Computed values

crystal, symmetry, case, functional, remark, result
CdIn4As4S, R3m, -, HSE06 with spin–orbit coupling, -, intrinsic S at room temperature (DOS scattering model) -638 uV/K; intrinsic S at T = 600 K (DOS scattering model) -318 uV/K; intrinsic S at T = 900 K (DOS scattering model) -212 uV/K
face-centered cubic cobalt metal, -, at T = 300 K, r2SCAN, -, cubic anharmonic force as a percentage of the harmonic force at classical thermal displacements 16; percentage contribution of four-phonon processes to the scattering of heat-carrying phonons 20; wave-like tunneling share of κL in percent 0.00
CuGe₂P₃, "Cc, monoclinic", -, r2SCAN with spin–orbit coupling, "The undoped crystal's own electrons and holes change the coefficient by 10 μV/K or more up to 10¹⁸ per cm³ at 300 K, up to 10¹⁹ at 600 K and up to 10²⁰ at 900 K, and the second set's often at heavier doping and lower temperature too. Those values, of which some even have their sign reversed, hang on the gap, and on giving electrons and holes the same relaxation time. r2SCAN usually makes a gap too narrow. HSE06 gives these bands a gap of 0.64 eV", thermoelectric power of the undoped crystal along its least conducting principal axis at room temperature -275 uV/K; thermoelectric power of the undoped crystal along its least conducting principal axis at 600 K -172 uV/K; thermoelectric power of the undoped crystal along its least conducting principal axis at 900 K -125 uV/K
delta-yttrium sesquisulfide, -, n-type carriers, HSE06 with spin–orbit coupling, -, "Seebeck coefficient (1e+18 cm⁻³ doping, 900 K) -604 uV/K; Seebeck coefficient (1e+19 cm⁻³ doping, 900 K) -406 uV/K; Seebeck coefficient (1e+20 cm⁻³ doping, 900 K) -217 uV/K; Seebeck coefficient (1e+21 cm⁻³ doping, 900 K) -68 uV/K"
GaCrS3, Pnma, at 300 K, r2SCAN, -, frequency at 50% cumulative lattice thermal conductivity 53 1/cm; frequency at 90% cumulative lattice thermal conductivity 129 1/cm
ErRhSn, "P6̄2m, hexagonal", -, r2SCAN, -, Δa/a (%) per 1% ΔV/V 0.26; percent change in lattice parameter c per 1% change in volume 0.48
CaGe, "Cmcm, orthorhombic", -, r2SCAN, -, F_vib(50 K) 28 meV per atom; F_vib(100 K) 24 meV per atom; F_vib(200 K) 5 meV per atom; F_vib(298 K) -26 meV per atom; F_vib(600 K) -163 meV per atom; F_vib(1000 K) -404 meV per atom
AgMg₃(CO₃)₄, "C2, monoclinic", at T = 300 K, r2SCAN, -, cubic anharmonic force as a percentage of the harmonic force at classical thermal displacements 13; percentage contribution of four-phonon processes to the scattering of heat-carrying phonons 11; wave-like tunneling share of κL in percent 14